When an O atom (bonded to 4 In; 3.44 Å from the defect) at an O vacancy with one H 4.2 Å away (charge -1; as H on metal; the missing O was bonded to 1 In and 2 Ga; the metals nearest to the vacant site are Zn at 1.7 Å, In at 1.8 Å, In at 2.3 Å, In at 2.4 Å and Ga at 3.5 Å) in amorphous mixed oxide of indium, gallium and zinc in the atomic proportions 4:1:1 is calculated with r2SCAN meta-GGA (remark: such values missed their lab check; a learned potential made the glass; metals trap two of the electrons, and in HSE06 such forms are almost never as stable as charge +1), the electric quadrupole coupling constant C_Q of the O-17 nucleus is 0.75 MHz and the electric field gradient asymmetry parameter is 0.55.
When an O atom (bonded to 3 Ga; to 3 Ga and 1 Zn without the defect; 2.67 Å from the defect) at an O vacancy (charge +2; the missing O was bonded to 3 Ga; nearest metals Ga at 2.1 Å, Ga at 2.1 Å, Ga at 2.6 Å, Ga at 2.8 Å and Zn at 2.9 Å) in amorphous Ga-Zn oxide (Ga:Zn = 2:1) is calculated with r2SCAN meta-GGA (remark: such values missed their lab check; a learned potential made the glass), the electric quadrupole coupling constant C_Q of the O-17 nucleus is 6.29 MHz and the electric field gradient asymmetry parameter is 0.28.
We ran r2SCAN meta-GGA on an O atom (bonded to 2 In and 2 Zn at 1.98 to 2.23 Å) in amorphous In-Ga-Zn oxide (In:Ga:Zn = 2:1:3) (defect-free, quenched sample 3) (remark: such values missed their lab check; a learned potential made the glass) and found that its electric quadrupole coupling constant C_Q of the O-17 nucleus is -2.54 MHz and its electric field gradient asymmetry parameter is 0.13.
When an O atom (bonded to 2 In and 1 Ga; 2.37 Å from the defect) at interstitial H (charge +1; as a hydroxyl; nearest metals Ga at 2.4 Å, In at 2.6 Å, Ga at 2.7 Å, Zn at 2.9 Å and Ga at 3.2 Å) in amorphous mixed oxide of indium, gallium and zinc in the atomic proportions 1:3:2 is calculated with r2SCAN meta-GGA (remark: such values missed their lab check; a learned potential made the glass), the electric quadrupole coupling constant C_Q of the O-17 nucleus is 3.66 MHz and the electric field gradient asymmetry parameter is 0.66.
When an O atom (bonded to 4 Zn at 1.90 to 2.04 Å) in amorphous Ga-Zn oxide (Ga:Zn = 1:2) (defect-free, quenched sample 4) is calculated with r2SCAN meta-GGA (remark: such values missed their lab check; a learned potential made the glass), the electric quadrupole coupling constant C_Q of the O-17 nucleus is 1.88 MHz and the electric field gradient asymmetry parameter is 0.29.
We ran HSE06 on r2SCAN geometries on an O atom (bonded to 4 In; 3.52 Å from the defect) at interstitial H (charge -1; as a hydroxyl; nearest metals Ga at 2.6 Å, Ga at 2.7 Å, In at 2.7 Å, In at 2.8 Å and In at 3.2 Å) in amorphous mixed oxide of indium, gallium and zinc in the atomic proportions 3:1:1 (remark: such values missed their lab check; a learned potential made the glass; metals trap two of the electrons, and in HSE06 such forms are almost never as stable as charge +1) and found that its electric quadrupole coupling constant C_Q of the O-17 nucleus is 2.64 MHz.
When an O atom (bonded to 2 Ga and 1 Zn at 1.81 to 2.04 Å) in amorphous mixed oxide of indium, gallium and zinc in the atomic proportions 1:4:1 (undefected host, quenched structure no. 6) is calculated with r2SCAN meta-GGA (remark: such values missed their lab check; a learned potential made the glass), the electric quadrupole coupling constant C_Q of the O-17 nucleus is 4.88 MHz and the electric field gradient asymmetry parameter is 0.47.
We ran HSE06 on r2SCAN geometries on an O atom (of a hydroxyl; neighbours Ga at 2.00 Å (which has 5 O), In at 2.30 Å (6 O), In at 2.50 Å (5 O); H at 0.970 Å; 0.97 Å from the defect) at interstitial H (charge -1; as a hydroxyl; nearest metals Ga at 2.4 Å, In at 2.7 Å, In at 2.8 Å, Ga at 2.8 Å and In at 3.0 Å) in amorphous In-Ga-O with In:Ga = 2:1 (remark: such values missed their lab check; a learned potential made the glass; it may ionize in a larger cell; metals trap two of the electrons, and in HSE06 such forms are almost never as stable as charge +1) and found that its electric quadrupole coupling constant C_Q of the O-17 nucleus is -6.88 MHz and its electric field gradient asymmetry parameter is 0.26.
When an O atom (bonded to 4 In at 2.12 to 2.23 Å) in amorphous In-Ga oxide (In:Ga = 1:2) (defect-free, quenched sample 4) is calculated with HSE06 on r2SCAN geometries (remark: such values missed their lab check; a learned potential made the glass), the electric quadrupole coupling constant C_Q of the O-17 nucleus is 2.23 MHz.
When an O atom (bonded to 1 In, 1 Ga and 2 Zn; 1.98 Å from the defect) at an O vacancy (charge +2; the missing O was bonded to 2 In and 2 Zn; nearest metals Zn at 1.8 Å, Zn at 2.0 Å, In at 2.4 Å, In at 2.4 Å and Ga at 3.1 Å) in amorphous mixed oxide of indium, gallium and zinc in the atomic proportions 5:1:3 is calculated with HSE06 on r2SCAN geometries (remark: such values missed their lab check; a learned potential made the glass; includes a lasting rearrangement of the glass), the electric quadrupole coupling constant C_Q of the O-17 nucleus is -2.15 MHz.
We ran r2SCAN meta-GGA on an O atom (bonded to 4 Zn; 3.20 Å from the defect) at an O vacancy holding one H (charge +1; as H on metal; the missing O was bonded to 4 Zn; nearest metals Zn at 1.8 Å, Zn at 1.9 Å, Zn at 2.6 Å, Zn at 2.7 Å and Zn at 3.1 Å) in amorphous Ga-Zn oxide (Ga:Zn = 1:5) (remark: such values missed their lab check; a learned potential made the glass) and found that its electric quadrupole coupling constant C_Q of the O-17 nucleus is 2.55 MHz and its electric field gradient asymmetry parameter is 0.49.
We ran HSE06 on r2SCAN geometries on an O atom (bonded to 1 In and 3 Zn; 3.12 Å from the defect) at interstitial H (charge -1; as H on metal; nearest metals Zn at 1.6 Å, In at 1.9 Å, Zn at 2.4 Å, Zn at 3.1 Å and Zn at 3.4 Å) in amorphous In-Zn-O with In:Zn = 1:3 (remark: such values missed their lab check; a learned potential made the glass; usually not the lowest form at this charge) and found that its electric quadrupole coupling constant C_Q of the O-17 nucleus is -3.97 MHz.
When an O atom (bonded to 2 Ga and 1 Zn at 1.80 to 2.07 Å) in amorphous Ga-Zn-O with Ga:Zn = 5:1 (undefected host, quenched structure no. 4) is calculated with HSE06 on r2SCAN geometries (remark: such values missed their lab check; a learned potential made the glass), the electric quadrupole coupling constant C_Q of the O-17 nucleus is -4.22 MHz.
We ran r2SCAN meta-GGA on an O atom (neighbours Ga at 1.85 Å (which has 3 O), Ga at 1.86 Å (6 O), Zn at 1.99 Å (4 O); 3.16 Å from the defect) at an O vacancy holding one H (charge -1; as H on metal; the missing O was bonded to 2 Ga and 1 Zn; nearest metals Ga at 1.5 Å, Ga at 1.5 Å, Zn at 2.0 Å, Zn at 3.8 Å and In at 3.8 Å) in amorphous InGaZnO4 (remark: such values missed their lab check; a learned potential made the glass; metals trap two of the electrons, and in HSE06 such forms are almost never as stable as charge +1) and found that its electric quadrupole coupling constant C_Q of the O-17 nucleus is 3.05 MHz and its electric field gradient asymmetry parameter is 0.80.
We ran LAK on r2SCAN geometries on an O atom (bonded to 2 In and 1 Ga; 3.41 Å from the defect) at an O vacancy (charge +2; the missing O was bonded to 1 In and 2 Ga; nearest metals In at 2.4 Å, Ga at 2.9 Å, In at 3.3 Å, Ga at 3.4 Å and Ga at 3.5 Å) in amorphous In-Ga-O with In:Ga = 1:1 (remark: such values missed their lab check; a learned potential made the glass; includes a lasting rearrangement of the glass) and found that its electric quadrupole coupling constant C_Q of the O-17 nucleus is 5.75 MHz.
We ran r2SCAN meta-GGA on an O atom (bonded to 3 In and 1 Zn at 2.09 to 2.20 Å) in amorphous mixed oxide of indium, gallium and zinc in the atomic proportions 5:1:6 (undefected host, quenched structure no. 7) (remark: such values missed their lab check; a learned potential made the glass) and found that its electric quadrupole coupling constant C_Q of the O-17 nucleus is -3.07 MHz and its electric field gradient asymmetry parameter is 0.36.
We ran r2SCAN meta-GGA on an O atom (bonded to 1 In and 2 Zn; 3.98 Å from the defect) at interstitial H (charge -1; as a hydroxyl; nearest metals Zn at 2.3 Å, Zn at 2.5 Å, Ga at 2.6 Å, Ga at 2.6 Å and Zn at 2.7 Å) in amorphous mixed oxide of indium, gallium and zinc in the atomic proportions 1:3:6 (remark: such values missed their lab check; a learned potential made the glass; it may ionize in a larger cell; metals trap two of the electrons, and in HSE06 such forms are almost never as stable as charge +1) and found that its electric quadrupole coupling constant C_Q of the O-17 nucleus is 5.26 MHz and its electric field gradient asymmetry parameter is 0.27.
We ran HSE06 on r2SCAN geometries on an O atom (bonded to 1 In and 2 Zn at 1.94 to 2.15 Å) in amorphous In-Zn oxide (In:Zn = 1:5) (defect-free, quenched sample 5) (remark: such values missed their lab check; a learned potential made the glass) and found that its electric quadrupole coupling constant C_Q of the O-17 nucleus is 2.40 MHz.
We ran HSE06 on r2SCAN geometries on an O atom (bonded to 3 In and 1 Ga at 2.07 to 2.51 Å) in amorphous In-Ga-O with In:Ga = 3:1 (undefected host, quenched structure no. 8) (remark: such values missed their lab check; a learned potential made the glass) and found that its electric quadrupole coupling constant C_Q of the O-17 nucleus is 3.01 MHz.
When an O atom (bonded to 1 In and 2 Ga; 3.83 Å from the defect) at an O vacancy holding two H (charge +2; as one H on metal and a hydroxyl; the missing O was bonded to 2 Ga and 1 Zn; nearest metals Ga at 1.6 Å, Zn at 2.7 Å, Ga at 2.8 Å, Ga at 2.8 Å and Ga at 3.1 Å) in amorphous mixed oxide of indium, gallium and zinc in the atomic proportions 1:2:1 is calculated with HSE06 on r2SCAN geometries (remark: such values missed their lab check; a learned potential made the glass; the sign means little, as η is near 1), the electric quadrupole coupling constant C_Q of the O-17 nucleus is 4.56 MHz.
When an O atom (bonded to 4 In; 3.40 Å from the defect) at interstitial H (charge -1; as a hydroxyl; nearest metals Zn at 2.5 Å, Zn at 2.6 Å, Ga at 2.7 Å, In at 2.9 Å and Zn at 3.0 Å) in amorphous mixed oxide of indium, gallium and zinc in the atomic proportions 1:1:2 is calculated with r2SCAN meta-GGA (remark: such values missed their lab check; a learned potential made the glass; metals trap two of the electrons, and in HSE06 such forms are almost never as stable as charge +1; includes a lasting rearrangement of the glass), the electric quadrupole coupling constant C_Q of the O-17 nucleus is -2.47 MHz and the electric field gradient asymmetry parameter is 0.23.
We ran HSE06 on r2SCAN geometries on an O atom (bonded to 3 In and 1 Zn; 2.89 Å from the defect) at an O vacancy with one H 3.1 Å away (charge -1; as H on metal; the missing O was bonded to 3 In; the metals nearest to the vacant site are In at 1.5 Å, In at 2.1 Å, In at 2.4 Å, Zn at 2.4 Å and In at 3.6 Å) in amorphous In-Zn-O with In:Zn = 2:1 (remark: such values missed their lab check; a learned potential made the glass; it may ionize in a larger cell; metals trap two of the electrons, and in HSE06 such forms are almost never as stable as charge +1; includes a lasting rearrangement of the glass) and found that its electric quadrupole coupling constant C_Q of the O-17 nucleus is 2.97 MHz.
We ran LAK on r2SCAN geometries on an O atom (bonded to 1 In and 2 Ga; 3.01 Å from the defect) at an O vacancy (charge +2; the missing O was bonded to 1 In, 2 Ga and 1 Zn; nearest metals Zn at 2.2 Å, Ga at 2.3 Å, Ga at 2.3 Å, In at 2.5 Å and Ga at 3.3 Å) in amorphous In-Ga-Zn oxide (In:Ga:Zn = 2:3:1) (remark: such values missed their lab check; a learned potential made the glass; includes a lasting rearrangement of the glass) and found that its electric quadrupole coupling constant C_Q of the O-17 nucleus is 5.40 MHz.
When an O atom (bonded to 1 In, 2 Ga and 1 Zn; 3.49 Å from the defect) at interstitial H (charge -1; as a hydroxyl; nearest metals Ga at 2.5 Å, Zn at 2.6 Å, Zn at 2.6 Å, Zn at 2.9 Å and Ga at 2.9 Å) in amorphous mixed oxide of indium, gallium and zinc in the atomic proportions 1:1:4 is calculated with LAK on r2SCAN geometries (remark: such values missed their lab check; a learned potential made the glass; it may ionize in a larger cell; metals trap two of the electrons, and in HSE06 such forms are almost never as stable as charge +1), the electric quadrupole coupling constant C_Q of the O-17 nucleus is 2.43 MHz.